Relaxed structures from a DFT study of interstitial B at the Si core of the Frank partial of vacancy type in SiC (P63mc)

They can include metastable forms and reference structures, such as a clean host or a free molecule. Learned potentials proposed many of the starting structures, and made any amorphous part.

The defect in the dipole's cell (BC360Si360, charge -3), relaxed in r2SCAN:
721
Lattice="15.9459 -19.0004 0.0069 16.0182 19.0004 0.1043 0 0 12.3107" pbc="T T T"
Si 21.263 -10.888 0.046
C 15.935 -9.072 0.032
Si 19.47 -8.44 0.047
C 14.193 -6.487 0.045
C 21.251 -9.001 0.052
Si 24.798 -8.037 0.067
C 19.472 -6.556 0.063
Si 15.979 -5.929 0.059
Si 21.227 -5.877 0.069
C 16.024 -4.06 0.086
C 21.23 -4.023 0.084
C 10.708 -3.708 0.058
Si 17.789 -3.438 0.086
Si 22.968 -3.352 0.099
Si 12.547 -3.336 0.088
C 17.861 -1.566 0.107
C 23.081 -1.507 0.136
Si 16.127 -0.934 0.124
Si 21.323 -0.923 0.115
C 16.114 0.931 0.141
C 21.235 0.912 0.116
Si 19.52 1.543 0.119
C 8.99 2.864 0.115
C 24.702 3.13 0.136
C 14.291 3.411 0.139
C 19.487 3.419 0.108
Si 10.732 3.745 0.142
Si 21.254 3.976 0.099
Si 16.033 4.056 0.122
C 10.689 5.605 0.108
Si 7.116 5.743 0.066
C 16.011 5.931 0.104
Si 12.458 6.377 0.108
Si 17.776 6.567 0.096
C 7.127 7.652 0.066
C 12.469 8.255 0.092
C 17.769 8.462 0.083
Si 10.66 8.686 0.086
Si 15.993 9.08 0.085
C 10.663 10.566 0.071
C 12.69 -1.51 0.161
Si 10.98 -0.869 0.215
Si 14.384 1.551 0.173
C 11.041 0.919 0.273
Si 9.219 1.02 0.385
Si 24.286 1.375 0.476
Si 6.346 0.234 1.223
C 8 -3.32 1.406
Si 4.456 -2.303 1.43
C 4.496 -0.359 1.363
C 16.793 -16.751 1.491
C 18.622 -14.199 1.529
C 13.239 -14.034 1.521
Si 15.034 -13.489 1.527
C 15.045 -11.567 1.55
C 9.735 -11.093 1.531
Si 13.288 -10.822 1.544
C 7.945 -8.388 1.507
Si 11.513 -8.147 1.542
C 6.165 -5.677 1.482
Si 7.969 -5.225 1.465
C 2.632 -2.903 1.458
Si 0.796 0.325 1.454
C 6.353 2.287 1.483
Si 2.666 2.877 1.483
Si 20.406 -13.52 1.553
C 20.402 -11.589 1.578
Si 18.607 -10.999 1.566
C 18.596 -9.099 1.581
C 13.266 -8.927 1.557
C 23.925 -8.75 1.606
Si 16.828 -8.457 1.576
Si 22.117 -8.31 1.597
C 16.839 -6.569 1.596
C 22.114 -6.448 1.607
C 11.518 -6.264 1.555
Si 18.605 -5.939 1.604
Si 13.337 -5.831 1.585
Si 23.867 -5.725 1.615
C 18.634 -4.069 1.623
C 13.394 -3.982 1.623
C 23.843 -3.92 1.624
Si 15.179 -3.417 1.629
Si 20.386 -3.41 1.625
Si 9.816 -3.011 1.6
Si 25.482 -2.971 1.615
C 29.113 -2.931 1.599
C 20.459 -1.554 1.646
Si 24.2 -1.11 1.622
C 30.917 -0.305 1.584
C 25.303 0.417 1.646
Si 27.204 0.523 1.596
C 27.378 2.518 1.614
Si 29.193 3.023 1.609
Si 8.035 3.305 1.629
C 22.082 3.384 1.647
C 8.031 5.217 1.616
C 23.932 5.673 1.635
C 13.372 5.842 1.649
C 18.642 5.929 1.636
Si 25.759 6.004 1.628
Si 9.777 6.097 1.64
Si 15.128 6.537 1.642
Si 20.423 6.498 1.63
C 9.799 7.981 1.626
Si 7.982 8.373 1.607
C 15.123 8.424 1.627
C 20.419 8.386 1.619
Si 23.995 8.718 1.62
Si 13.329 8.947 1.628
Si 18.659 9.074 1.62
C 13.317 10.846 1.613
C 18.643 10.974 1.608
Si 11.507 11.311 1.608
Si 22.202 11.413 1.606
Si 16.859 11.636 1.609
C 11.49 13.227 1.599
C 16.843 13.555 1.596
Si 13.216 14.1 1.599
Si 18.64 14.176 1.586
Si 14.976 16.761 1.583
C 15.271 -1.553 1.665
Si 13.547 -0.914 1.697
Si 18.717 -0.936 1.651
C 13.563 0.928 1.725
C 18.675 0.928 1.661
Si 22.16 1.52 1.656
Si 16.95 1.561 1.676
C 11.678 3.322 1.692
C 16.892 3.44 1.662
Si 23.876 3.83 1.654
Si 13.409 3.991 1.676
Si 18.646 4.05 1.65
C 9.953 -1.18 1.783
Si 11.825 1.507 1.786
C 8.766 -0.072 2.031
C 7.289 -0.564 2.597
Si 7.181 -2.51 2.899
Si 3.575 0.302 2.934
C 14.055 -16.69 3.039
Si 15.883 -16.102 3.036
Si 8.847 -7.851 3.046
C 8.832 -5.95 3.022
Si 5.314 -4.946 3.014
C 5.349 -3.004 2.977
C 1.73 -0.324 2.978
C 3.592 2.236 3.012
Si 5.407 2.901 3.032
C 15.919 -14.17 3.062
Si 17.716 -13.56 3.072
Si 12.389 -13.297 3.064
C 17.718 -11.637 3.099
C 12.389 -11.377 3.081
Si 15.943 -10.97 3.093
Si 21.264 -10.888 3.125
Si 10.64 -10.569 3.072
C 15.935 -9.072 3.109
C 21.251 -9.001 3.131
C 10.601 -8.674 3.076
Si 14.177 -8.365 3.102
Si 19.472 -8.437 3.125
Si 24.8 -8.043 3.15
C 19.477 -6.551 3.14
C 14.193 -6.486 3.122
Si 15.979 -5.929 3.137
Si 21.234 -5.868 3.146
Si 10.659 -5.572 3.094
C 10.708 -3.708 3.136
Si 28.166 -2.32 3.139
C 28.099 -0.271 3.128
Si 29.979 0.352 3.125
C 5.385 4.871 3.084
Si 7.116 5.743 3.143
C 7.128 7.652 3.143
C 10.666 10.564 3.149
C 21.303 10.846 3.147
Si 14.174 11.559 3.15
Si 19.539 11.587 3.145
C 14.147 13.497 3.14
C 19.53 13.506 3.128
Si 15.93 14.193 3.134
C 15.909 16.117 3.121
Si 17.734 16.754 3.102
C 24.803 -6.18 3.153
Si 26.519 -5.252 3.151
C 16.024 -4.06 3.164
C 21.246 -4.009 3.158
Si 17.788 -3.437 3.165
Si 12.546 -3.336 3.166
Si 22.988 -3.321 3.156
C 26.491 -3.327 3.151
C 17.858 -1.566 3.188
C 12.689 -1.51 3.239
C 23.142 -1.437 3.161
Si 16.126 -0.934 3.204
Si 21.348 -0.906 3.171
C 16.116 0.931 3.221
C 21.259 0.916 3.193
Si 24.463 1.252 3.204
Si 19.539 1.542 3.197
C 8.989 2.864 3.193
C 24.72 3.106 3.155
Si 26.551 3.321 3.154
C 14.291 3.411 3.218
C 19.489 3.419 3.19
Si 10.731 3.745 3.22
Si 21.254 3.979 3.19
Si 16.033 4.056 3.201
C 26.612 5.257 3.163
C 10.69 5.605 3.186
C 16.011 5.931 3.182
C 21.277 5.851 3.175
Si 23.076 6.337 3.168
Si 12.459 6.376 3.185
Si 17.775 6.568 3.175
C 23.075 8.213 3.162
C 12.47 8.254 3.17
C 17.769 8.462 3.162
Si 10.662 8.684 3.163
Si 21.322 8.954 3.158
Si 15.994 9.08 3.163
C 15.974 10.982 3.151
Si 10.98 -0.869 3.293
Si 14.385 1.551 3.252
C 11.04 0.919 3.351
Si 9.219 1.021 3.463
Si 6.345 0.234 4.3
C 4.496 -0.359 4.442
Si 7.969 -5.225 4.543
C 8 -3.32 4.484
C 2.631 -2.903 4.536
Si 4.456 -2.303 4.508
Si 0.796 0.325 4.53
C 16.792 -16.752 4.568
C 18.622 -14.199 4.607
C 13.243 -14.031 4.599
Si 15.036 -13.488 4.605
Si 20.405 -13.52 4.631
C 15.046 -11.566 4.628
C 9.735 -11.092 4.608
Si 18.607 -10.999 4.643
Si 13.289 -10.821 4.622
C 13.266 -8.926 4.635
C 7.946 -8.384 4.587
Si 11.513 -8.146 4.621
C 11.518 -6.263 4.634
C 6.165 -5.676 4.56
C 25.35 0.443 4.631
C 6.353 2.287 4.561
Si 2.665 2.877 4.56
C 20.402 -11.589 4.655
C 18.597 -9.098 4.658
C 23.925 -8.752 4.685
Si 16.829 -8.457 4.653
Si 22.118 -8.308 4.674
C 16.841 -6.568 4.673
C 22.116 -6.443 4.683
Si 18.608 -5.937 4.68
Si 13.336 -5.831 4.663
Si 23.866 -5.71 4.688
C 18.64 -4.066 4.698
C 13.394 -3.982 4.701
C 23.842 -3.897 4.692
Si 15.178 -3.417 4.706
Si 20.394 -3.403 4.698
Si 9.816 -3.011 4.678
Si 25.485 -2.954 4.691
C 29.115 -2.934 4.678
C 15.268 -1.553 4.742
C 20.481 -1.548 4.709
Si 24.222 -1.065 4.684
Si 18.73 -0.936 4.722
C 30.916 -0.306 4.658
Si 27.221 0.526 4.668
C 18.687 0.926 4.737
Si 22.27 1.467 4.724
C 27.387 2.528 4.686
Si 29.197 3.027 4.686
Si 8.035 3.305 4.708
C 22.112 3.344 4.712
C 16.893 3.439 4.74
Si 23.895 3.799 4.694
Si 18.646 4.048 4.728
C 8.031 5.218 4.694
C 23.939 5.657 4.696
C 13.372 5.842 4.727
C 18.641 5.929 4.715
Si 25.762 6.003 4.704
Si 9.777 6.097 4.718
Si 15.128 6.537 4.72
Si 20.42 6.501 4.71
C 9.799 7.981 4.704
Si 7.982 8.372 4.685
C 15.124 8.424 4.705
C 20.417 8.389 4.699
Si 23.996 8.723 4.7
Si 13.33 8.946 4.706
Si 18.658 9.075 4.699
C 13.319 10.845 4.692
C 18.642 10.975 4.686
Si 11.51 11.308 4.689
Si 22.203 11.414 4.684
Si 16.859 11.636 4.687
C 11.495 13.222 4.684
C 16.842 13.556 4.675
Si 13.218 14.098 4.679
Si 18.639 14.177 4.664
Si 14.977 16.76 4.661
Si 13.545 -0.914 4.775
C 13.562 0.928 4.803
Si 16.959 1.561 4.753
C 11.678 3.322 4.769
Si 13.409 3.991 4.754
C 9.953 -1.18 4.861
Si 11.824 1.507 4.864
C 8.766 -0.072 5.109
C 7.288 -0.564 5.674
Si 7.181 -2.51 5.977
Si 3.573 0.301 6.012
C 14.056 -16.689 6.116
Si 15.882 -16.102 6.114
C 15.92 -14.17 6.14
Si 17.717 -13.56 6.15
Si 12.39 -13.296 6.142
Si 10.64 -10.57 6.149
Si 8.847 -7.851 6.126
C 8.833 -5.95 6.101
Si 5.314 -4.946 6.092
C 5.349 -3.004 6.055
C 1.728 -0.323 6.056
Si 24.478 1.261 6.077
C 3.592 2.236 6.09
Si 5.407 2.902 6.11
C 17.718 -11.637 6.176
C 12.39 -11.377 6.158
Si 15.944 -10.97 6.171
Si 21.264 -10.887 6.202
C 15.935 -9.072 6.187
C 21.251 -9 6.208
C 10.602 -8.675 6.155
Si 14.177 -8.365 6.18
Si 19.472 -8.436 6.202
Si 24.799 -8.039 6.225
C 19.477 -6.55 6.217
C 14.193 -6.487 6.2
C 24.801 -6.173 6.226
Si 15.979 -5.929 6.213
Si 21.234 -5.866 6.222
Si 10.659 -5.572 6.172
Si 26.518 -5.246 6.23
C 16.024 -4.06 6.24
C 21.247 -4.007 6.233
C 10.708 -3.708 6.214
Si 17.789 -3.437 6.239
Si 12.546 -3.336 6.244
Si 22.989 -3.314 6.229
C 26.488 -3.32 6.231
Si 28.168 -2.317 6.217
C 23.144 -1.433 6.223
Si 21.351 -0.906 6.246
C 28.12 -0.271 6.197
Si 29.984 0.352 6.201
C 24.727 3.11 6.212
Si 26.555 3.322 6.228
Si 21.267 3.961 6.249
C 5.385 4.871 6.162
C 26.616 5.259 6.24
Si 7.116 5.743 6.221
C 21.281 5.839 6.244
Si 23.08 6.325 6.235
C 7.127 7.652 6.222
C 23.077 8.205 6.236
C 12.469 8.255 6.248
C 17.768 8.462 6.24
Si 10.661 8.686 6.242
Si 21.324 8.952 6.235
Si 15.993 9.08 6.241
C 10.664 10.566 6.229
C 21.304 10.845 6.225
C 15.974 10.982 6.229
Si 14.174 11.56 6.229
Si 19.54 11.587 6.222
C 14.147 13.498 6.22
C 19.53 13.506 6.206
Si 15.93 14.194 6.213
C 15.908 16.118 6.2
Si 17.734 16.754 6.181
C 17.859 -1.567 6.256
C 12.689 -1.511 6.317
Si 16.127 -0.934 6.277
C 16.117 0.93 6.296
C 21.275 0.913 6.268
Si 19.553 1.538 6.273
Si 14.386 1.551 6.329
C 8.989 2.864 6.271
C 14.292 3.411 6.295
C 19.496 3.416 6.263
Si 10.731 3.745 6.298
Si 16.033 4.056 6.278
C 10.689 5.605 6.264
C 16.01 5.931 6.26
Si 12.458 6.377 6.263
Si 17.775 6.568 6.252
Si 10.979 -0.869 6.371
C 11.04 0.919 6.428
Si 9.219 1.02 6.54
Si 6.345 0.234 7.379
C 4.495 -0.359 7.519
C 25.332 0.428 7.529
C 16.791 -16.751 7.647
C 6.166 -5.677 7.638
Si 7.969 -5.225 7.621
C 8 -3.32 7.561
C 2.632 -2.903 7.614
Si 4.456 -2.303 7.586
Si 0.794 0.325 7.609
C 6.353 2.287 7.639
Si 2.665 2.877 7.639
C 18.622 -14.199 7.685
C 13.241 -14.033 7.677
Si 15.035 -13.488 7.684
Si 20.406 -13.52 7.708
C 15.045 -11.566 7.706
C 20.402 -11.589 7.733
C 9.735 -11.096 7.685
Si 18.607 -10.999 7.721
Si 13.288 -10.822 7.701
C 18.596 -9.098 7.735
C 13.266 -8.927 7.713
Si 16.828 -8.457 7.731
C 7.945 -8.39 7.664
Si 11.513 -8.148 7.699
C 16.839 -6.568 7.75
C 11.518 -6.264 7.712
Si 13.337 -5.831 7.741
Si 24.211 -1.069 7.746
C 30.915 -0.303 7.738
Si 27.212 0.521 7.715
Si 18.64 14.177 7.742
Si 14.974 16.762 7.741
C 23.925 -8.749 7.762
Si 22.117 -8.307 7.751
C 22.114 -6.443 7.76
Si 18.606 -5.939 7.757
Si 23.865 -5.711 7.763
C 18.635 -4.069 7.774
C 13.395 -3.982 7.778
C 23.84 -3.902 7.765
Si 15.179 -3.417 7.783
Si 20.387 -3.408 7.771
Si 9.816 -3.011 7.756
Si 25.478 -2.949 7.772
C 29.111 -2.929 7.76
C 15.271 -1.553 7.818
C 20.462 -1.554 7.774
Si 18.719 -0.937 7.792
C 18.683 0.926 7.811
Si 22.229 1.478 7.821
Si 16.956 1.561 7.828
C 27.382 2.52 7.762
Si 29.193 3.024 7.764
Si 8.035 3.305 7.785
C 11.678 3.322 7.847
C 22.106 3.347 7.788
C 16.895 3.439 7.816
Si 23.892 3.797 7.75
Si 13.409 3.991 7.831
Si 18.65 4.047 7.8
C 8.031 5.218 7.772
C 23.939 5.651 7.766
C 13.371 5.843 7.805
C 18.643 5.928 7.791
Si 25.762 5.999 7.779
Si 9.776 6.097 7.796
Si 15.127 6.538 7.797
Si 20.425 6.493 7.783
C 9.798 7.982 7.782
Si 7.982 8.374 7.763
C 15.122 8.425 7.783
C 20.42 8.383 7.775
Si 23.996 8.715 7.777
Si 13.328 8.948 7.783
Si 18.659 9.073 7.776
C 13.316 10.848 7.77
C 18.643 10.974 7.764
Si 11.507 11.314 7.769
Si 22.203 11.412 7.762
Si 16.859 11.636 7.765
C 11.489 13.232 7.767
C 16.843 13.556 7.752
Si 13.215 14.103 7.759
C 9.953 -1.18 7.939
Si 13.547 -0.914 7.852
C 13.562 0.927 7.879
Si 11.824 1.507 7.941
C 8.766 -0.072 8.187
C 7.289 -0.564 8.752
Si 24.54 1.252 8.966
C 5.349 -3.005 9.133
Si 7.181 -2.51 9.055
C 1.727 -0.323 9.135
Si 3.573 0.302 9.09
C 14.052 -16.685 9.196
Si 15.88 -16.1 9.193
C 15.92 -14.169 9.218
Si 17.717 -13.56 9.227
Si 12.386 -13.3 9.22
C 12.387 -11.38 9.236
Si 15.944 -10.969 9.248
Si 10.637 -10.574 9.227
C 10.601 -8.678 9.233
Si 8.847 -7.852 9.202
C 8.833 -5.952 9.178
Si 10.659 -5.572 9.249
Si 5.315 -4.946 9.17
C 3.592 2.236 9.168
Si 5.407 2.902 9.187
C 5.385 4.871 9.239
C 17.719 -11.637 9.254
Si 21.263 -10.887 9.279
C 15.935 -9.072 9.264
C 21.251 -9 9.285
Si 14.177 -8.365 9.258
Si 19.47 -8.438 9.28
Si 24.797 -8.035 9.304
C 19.473 -6.554 9.295
C 14.193 -6.487 9.278
C 24.797 -6.168 9.305
Si 15.979 -5.929 9.291
Si 21.229 -5.872 9.3
Si 26.509 -5.234 9.315
C 16.025 -4.06 9.318
C 21.234 -4.016 9.309
C 10.709 -3.708 9.292
Si 17.79 -3.438 9.318
Si 12.547 -3.336 9.321
Si 22.97 -3.329 9.294
C 26.471 -3.297 9.32
Si 28.158 -2.301 9.299
C 17.862 -1.567 9.336
C 23.084 -1.468 9.265
Si 21.319 -0.924 9.31
C 28.097 -0.261 9.278
Si 29.971 0.355 9.279
C 21.252 0.907 9.338
Si 19.532 1.543 9.345
C 8.989 2.864 9.348
C 24.708 3.091 9.271
Si 26.548 3.308 9.308
C 19.493 3.417 9.34
Si 21.265 3.964 9.327
C 26.608 5.248 9.317
C 10.689 5.605 9.342
Si 7.116 5.743 9.299
C 21.282 5.836 9.323
C 16.011 5.931 9.337
Si 23.085 6.308 9.316
Si 12.458 6.377 9.341
Si 17.775 6.567 9.328
C 7.127 7.652 9.299
C 23.08 8.193 9.315
C 12.468 8.256 9.325
C 17.769 8.462 9.316
Si 10.66 8.686 9.319
Si 21.326 8.946 9.312
Si 15.993 9.08 9.318
C 10.662 10.567 9.306
C 21.305 10.841 9.302
C 15.974 10.983 9.306
Si 14.174 11.561 9.306
Si 19.541 11.585 9.3
C 14.148 13.499 9.297
C 19.531 13.505 9.283
Si 15.93 14.194 9.29
C 15.908 16.119 9.278
Si 17.733 16.754 9.258
C 12.69 -1.51 9.394
Si 10.98 -0.869 9.448
Si 16.128 -0.934 9.356
C 16.114 0.93 9.372
Si 14.384 1.551 9.405
C 14.292 3.411 9.372
Si 10.731 3.745 9.375
Si 16.034 4.056 9.354
C 11.04 0.919 9.506
Si 9.219 1.021 9.618
Si 6.345 0.234 10.455
C 8 -3.321 10.639
C 4.495 -0.359 10.597
B 25.281 0.465 10.572
C 16.791 -16.751 10.724
C 7.946 -8.39 10.741
C 6.166 -5.678 10.715
Si 7.969 -5.225 10.698
C 2.632 -2.903 10.691
Si 4.456 -2.303 10.663
Si 0.792 0.326 10.687
C 6.353 2.287 10.717
Si 2.664 2.877 10.715
C 18.622 -14.199 10.762
C 13.246 -14.024 10.755
Si 15.037 -13.484 10.76
Si 20.405 -13.52 10.786
C 15.047 -11.563 10.783
C 20.402 -11.589 10.81
C 9.73 -11.105 10.763
Si 18.607 -10.999 10.799
Si 13.288 -10.823 10.778
C 18.596 -9.1 10.813
C 13.266 -8.928 10.79
C 23.923 -8.75 10.839
Si 16.828 -8.457 10.809
Si 22.117 -8.307 10.829
Si 11.513 -8.148 10.776
C 16.839 -6.569 10.828
C 22.112 -6.443 10.839
C 11.518 -6.264 10.789
Si 18.605 -5.939 10.836
Si 13.337 -5.831 10.818
Si 23.862 -5.703 10.841
C 23.824 -3.885 10.848
Si 9.816 -3.012 10.833
C 29.11 -2.926 10.834
Si 23.986 -1.068 10.847
C 30.908 -0.303 10.816
Si 27.215 0.555 10.834
Si 29.197 3.039 10.847
Si 23.891 3.731 10.849
C 8.031 5.218 10.849
Si 7.981 8.373 10.84
C 13.317 10.846 10.847
C 18.643 10.974 10.841
Si 11.508 11.312 10.843
Si 22.203 11.411 10.839
Si 16.859 11.636 10.842
C 11.493 13.227 10.837
C 16.843 13.555 10.83
Si 13.215 14.104 10.834
Si 18.64 14.176 10.819
Si 14.973 16.763 10.817
C 18.636 -4.069 10.854
C 13.395 -3.982 10.856
Si 15.179 -3.417 10.861
Si 20.39 -3.411 10.854
Si 25.453 -2.916 10.852
C 15.271 -1.553 10.896
C 20.471 -1.553 10.868
Si 13.547 -0.914 10.93
Si 18.721 -0.938 10.877
C 18.675 0.926 10.888
Si 22.115 1.46 10.881
Si 16.95 1.56 10.905
C 27.387 2.556 10.855
Si 8.035 3.305 10.863
C 11.678 3.322 10.924
C 22.093 3.322 10.872
C 16.892 3.439 10.893
Si 13.409 3.991 10.909
Si 18.646 4.049 10.879
C 23.936 5.609 10.853
C 13.372 5.843 10.882
C 18.642 5.929 10.868
Si 25.755 5.986 10.857
Si 9.776 6.097 10.873
Si 15.127 6.537 10.874
Si 20.423 6.497 10.859
C 9.798 7.982 10.86
C 15.123 8.424 10.86
C 20.419 8.385 10.851
Si 23.996 8.715 10.853
Si 13.329 8.947 10.861
Si 18.659 9.074 10.852
C 9.953 -1.18 11.017
C 13.562 0.928 10.957
Si 11.824 1.507 11.019
C 23.822 0.803 11.133
C 8.766 -0.072 11.264
C 7.289 -0.564 11.83
Si 7.182 -2.51 12.132
Si 5.315 -4.946 12.247
C 5.349 -3.005 12.21
C 1.728 -0.323 12.211
Si 3.573 0.301 12.167
C 3.592 2.236 12.245
C 14.055 -16.687 12.273
Si 15.882 -16.101 12.27
C 15.92 -14.169 12.295
Si 17.717 -13.559 12.305
Si 12.385 -13.299 12.296
C 17.719 -11.637 12.332
C 12.387 -11.379 12.313
Si 15.944 -10.969 12.326
Si 10.637 -10.573 12.303
C 10.601 -8.677 12.308
Si 14.177 -8.365 12.335
Si 8.847 -7.852 12.279
C 8.833 -5.951 12.255
Si 10.659 -5.572 12.326
Si 5.407 2.903 12.265
C 5.385 4.871 12.317
Si 17.733 16.754 12.335
C 24.797 -6.17 12.378
Si 26.511 -5.239 12.375
C 26.477 -3.304 12.375
Si 28.162 -2.307 12.373
C 28.108 -0.263 12.374
Si 29.979 0.355 12.364
Si 26.546 3.319 12.399
C 26.607 5.252 12.398
C 21.278 5.844 12.397
Si 23.082 6.314 12.39
C 23.079 8.197 12.389
Si 21.325 8.948 12.389
C 21.305 10.842 12.379
C 15.974 10.982 12.383
Si 14.174 11.56 12.383
Si 19.54 11.585 12.377
C 14.148 13.498 12.373
C 19.531 13.505 12.361
Si 15.93 14.194 12.367
C 15.908 16.119 12.354
